Computed values

r2SCAN+rVV10 gives an As dangling bond (backed by two Ga and one As) near the interface of Al2O3 on As-terminated GaAs(001) (1.2 Å into the GaAs from interface 1, the upper As-terminated (001) face of GaAs against Al2O3, total charge 0, reaction: among the atoms of As• + HCl, a step that breaks Cl-H and forms As-H) (remark: one path at one site in one model; a more direct path may be much lower; not checked against measurements) an energy of the transition state relative to the neutral passivated site alone and a free H atom of -1.30 eV.